First-principles data

Crystal, Case, Functional, Remark, Change in the mean binding-energy difference O 1s less In 3d (relative to crystalline In2O3) [eV], Change in the mean binding-energy difference O 1s less Ga 2p (relative to crystalline β-Ga2O3) [eV], Change in the mean binding-energy difference O 1s less Zn 2p (relative to crystalline ZnO) [eV]
amorphous In-Ga-Zn oxide (In:Ga:Zn = 1:1:4), "defect-free, quenched sample 6", HSE06 ΔSCF on r2SCAN geometries, such values missed their lab check; a learned potential made the glass, 0.05, -0.14, -0.19